DFT results

Q: What does DFT (r2SCAN) give for an Mg atom occupying an Ru site in amorphous Ru46W28N26 (mean over sites) (remark: not checked against measurements; a learned potential made the glass; the glass settled further at some sites; only 2 sites gave a value)?
A: The substitution energy relative to bulk Mg and bulk Ru is -0.21 eV.

Task: estimate the HISS result for interstitial O atom in the vicinity of the a-Al2O3/a-InGa3Zn2O8 interface (0.2 Å into the amorphous Al2O3 from interface 1, bonded to 1 Ga + 1 O at charge +1, bonded to 2 Ga + 1 Zn at charge -2) (remark: one site in one model; a metastable level in HSE06; its depth differs with its charge; the same calculation in HSE06 missed its lab check).
Answer: (0/-1) charge transition level above the a-InGa3Zn2O8 VBM 3.10 eV and (-1/-2) charge transition level above the a-InGa3Zn2O8 VBM 2.47 eV

Task: estimate the DFT (r2SCAN) result for an O atom (bonded to 3 In and 1 Zn; 2.97 Å from the defect) at interstitial H (charge -1; as H on metal; nearest metals Zn at 1.9 Å, In at 1.9 Å, Zn at 1.9 Å, Zn at 3.2 Å and Zn at 3.2 Å) in amorphous InZnO_x (In/Zn = 1/2) (remark: not checked against measurements; a learned potential made the glass; usually not the lowest form at this charge; includes a lasting rearrangement of the glass; without the cell's charged background, about 0.2 eV higher per unit of positive charge; with the core hole its sign may differ).
Answer: initial-state O 1s core-level binding energy shift relative to the O average in the defect-free film -0.43 eV and defect-induced initial-state shift in the O 1s binding energy of the same atom -0.20 eV

Q: What does optB86b-vdW on r²SCAN geometries give for dissolved Ge in cubic ZrN [Fm-3m] (rich limits set by the pure elements or spontaneous vacancies, ignoring other compounds) (remark: not checked against measurements)?
A: The Q_int (equilibrium, Zr-rich, from the most stable site) is 8.60 eV and the Q_int (equilibrium, N-rich, from the most stable site) is 9.08 eV.